First-principles data

hexafluoroacetylacetone (enol) adsorbed on α-quartz SiO2(0001) with 9.7 geminal silanols per nm², 0.70 intact molecules per nm²; rev-vdW-DF2//r2SCAN+rVV10 (remark: the same calculation in r2SCAN+rVV10 missed its lab check); adsorption energy (negative if bound) -0.50 eV
TiCl4 on non-crystalline Al2O3 with 7.2 F per nm², 0.90 intact molecules per nm²; rev-vdW-DF2//r2SCAN+rVV10 (remark: not checked against measurements; partly dissociated, with a bond stretched by over 18%; one small patch, and a learned potential made the glass; the surface is metastable, as it has a lower form; a bond of the surface opens); adsorption energy (negative if bound) -1.28 eV
RuO4 adsorbed on hydroxylated monoclinic HfO2(-111), with 2.3 terminal OH, 2.3 bridging OH and 2.3 H2O per nm², coverage 0.76 per nm², intact; RPBE-D3//r2SCAN+rVV10 (remark: not checked against measurements; a bond of the surface opens); adsorption energy (negative if bound) -0.23 eV
pyridine adsorbed on Si(100)-(2×1), with one H on each dimer atom, 0.85 intact molecules per nm²; RPA@PBEsol//r2SCAN+rVV10 (remark: not checked against measurements); adsorption energy (negative if bound) -0.23 eV